First-principles data

Calculations on ZnBe3Se4 (space group Pmn2_1) with r²SCAN yield an optical dielectric constant calculated with r2SCAN of 5.78.
Calculations on ScAl7N8 (space group Cm) with r²SCAN yield an optical dielectric constant calculated with r2SCAN of 4.52.